{"formula": "trigonal Y₃TeSe₂", "sg": "P3̄m1, no. 164", "xc": "r2SCAN+rVV10", "real permittivity ε′ at 633 nm": -4.7, "dielectric loss factor ε″ at 633 nm wavelength": 3.3}
{"formula": "tetragonal GaZnPd₂La", "sg": "I4̄m2, no. 119", "xc": "r²SCAN", "real permittivity ε′ at 633 nm": -10, "dielectric loss factor ε″ at 633 nm wavelength": 12}